DFT-PBEsol predicts that Sc2Ga3AlN6 (space group P3m1) has a cell volume per atom of 9.8 Å³/atom.